With r²SCAN, we obtain for Heusler Pd2HfIn an average Pd Bader charge of -1.03 e, an average Hf Bader charge of 1.75 e and an average In Bader charge of 0.32 e.
Calculations on C13H12BF2N3 [P-1] with r2SCAN+rVV10 yield an average C Bader charge of 0.14 e, an average H Bader charge of 0.07 e, an average B Bader charge of 2.42 e, an average N Bader charge of -1.11 e and an average F Bader charge of -0.86 e.